Computed values

Calculations on Fe5Mn3Pt2 (R-3m, #166) with PBE yield a net spin moment of 1.84 μ_B/atom. With PBEsol, we obtain for a two-dimensional crystal of Hf2VSe6 (+2.4% biaxial strain in its plane) a net spin moment of 0.13 μ_B/atom. With PBE, we obtain for CoPd2Au2Cu (Pm, #6) a net spin moment of 0.37 μ_B/atom. Calculations on La2FeAl3 (R-3m) with LDA yield a net spin moment of 0.34 μ_B/atom. With PBE, we obtain for MnCoPd3Ni3 (P-4m2, #115) (-3% biaxial strain in the (001) plane) a net spin moment of 1.08 μ_B/atom. With SCAN, we obtain for Pb2RuSnO6 (P4/mmm, #123) (remark: doubtful: a missing or small moment may come from starting with too little spin, or none) a net spin moment of 0.00 μ_B/atom. Calculations on Li2Co3VO8 (R-3m, #166) with r2SCAN yield a net spin moment of 0.00 μ_B/atom. Calculations on Fe3CoPtNi (P4mm, #99) with optB88-vdW yield a net spin moment of 1.83 μ_B/atom. Calculations on MnAg2Sn (Fm-3m, #225) (on the lattice of MnRh2Sn) with PBEsol yield a net spin moment of 0.95 μ_B/atom. With PBE+D3(BJ), we obtain for ordered VS1.5Se0.5 (P-6m2, #187) a net spin moment of 0.26 μ_B/atom. With WC, we obtain for EuPdAgAs2 (P4/nmm, #129) a net spin moment of 1.36 μ_B/atom. With PBE+D3(BJ), we obtain for 2H-VSe2 (P6_3/mmc, #194) a net spin moment of 0.28 μ_B/atom. Calculations on FePd3 (Pm-3m, #221) (on the lattice of FeCo3) with WC yield a net spin moment of 0.95 μ_B/atom. Measurements on unstrained FePd3 (Cu3Au type, Pm-3m) find a saturation moment per atom of 1.1 μB (atomically ordered, low temperature). Calculations on Gd2SbO2 (I4/mmm, #139) (on the lattice of Gd2BiO2) with LAK yield a net spin moment of 2.80 μ_B/atom. Calculations on Ag2CoF4 (Pbam, #55) with PBE+U yield a net spin moment of 0.43 μ_B/atom. With r2SCAN, we obtain for Mn2Ni2Ta2O9 (P-3c1, #165) a net spin moment of 0.00 μ_B/atom.